rhombohedral CoFe6Mn2 (R-3, no. 148) / PBEsol / incompressibility: 233 GPa
MgCd7Se3Te5 (Cm), Sb substituting for Se (site 1 of 2), 1 in 6 / HSE06 / calculated largest spacing between adjacent energy levels near the Fermi level: 1.093 eV / calculated highest occupied to lowest unoccupied eigenvalue gap: 0.000 eV
cubic Co7Ge6Ti4 (Im-3m, no. 229), Mo_Ti, site fraction 1/8 / PBEsol / D(E) averaged from about 0.4 eV below to about 0.4 eV above EF: 0.810 states/eV per atom / spin polarisation of the electronic states near the Fermi level: 1.38 % / net spin magnetic moment per cell: 1.35 μB / highest spin moment of any atom: 0.453 μB
trigonal Ag3RbSe2 (P-3m1, no. 164) / HSE06 / elastic constant C44: 6.10 GPa / Poisson's ratio (Voigt–Reuss–Hill average): 0.260 / longitudinal sound velocity vl (polycrystalline): 1.940 km/s / polycrystalline shear wave velocity: 1.104 km/s / Debye temperature derived from elastic moduli: 113.2 K